Crystal, Space group, System, Theory, Remark, Surface energy [J/m²]
rhombohedral GaPtBa₂, R3m, "(112̄0) surface, t_film = 9.0 Å", rev-vdW-DF2, doubtful: it includes the strain energy of another functional's geometry, 0.53
monoclinic Ni₆Pd₂Fe, C2/m, "(010) surface, t_film = 5.3 Å", r2SCAN, -, 2.31
tetragonal La₂AsSe, I4₁/amd, "(001) surface, t_film = 9.1 Å", MS1, doubtful: it includes the strain energy of another functional's geometry, 0.55
tetragonal Cu₂HfSc₃, P4/mmm, "(110) surface, t_film = 4.5 Å", HSE06, doubtful: it includes the strain energy of another functional's geometry, 1.27
monoclinic Ta₂Zr₃C₅, C2/m, "(100) surface, t_film = 18.7 Å", TM, doubtful: it includes the strain energy of another functional's geometry, 4.41
orthorhombic Pd₃Se, Cmcm, "(110) surface, t_film = 9.1 Å", HSE06, doubtful: it includes the strain energy of another functional's geometry, 1.07
tetragonal GaZn₂PN₄, I4̄, "(100) surface, t_film = 4.5 Å", r2SCAN, -, 2.50
orthorhombic CuNiSc, Cmcm, "(100) surface, t_film = 3.9 Å", HSE06, doubtful: it includes the strain energy of another functional's geometry, 1.58
trigonal Pt₂LaSrAs₂, P3̄m1, "(112̄0) surface, t_film = 8.6 Å", r2SCAN, -, 1.13
monoclinic Ti₆C₃O₂, C2/m, "(110) surface, t_film = 13.0 Å", PBEsol, -, 2.92
hexagonal PbFrCO₃F, P6̄m2, "(112̄0) surface, t_film = 5.4 Å", r2SCAN, -, 0.18
tetragonal AlNi₇, I4/mmm, "(100) surface, t_film = 8.7 Å", r2SCAN, -, 2.51